DFT results

According to r²SCAN+rVV10, a single Sn adatom at a B step (with a triangular microfacet) of Ti(0001) (remark: this method missed its lab check on barriers; the adatom is metastable, as it's lower once it enters or rearranges the surface) has an edge-diffusion activation barrier at the lower step edge (hop mechanism) of 0.184 eV, a step-descent barrier by hopping, from the upper step edge of 0.897 eV and an E_ex for descent of the step (from the upper edge) of 0.062 eV.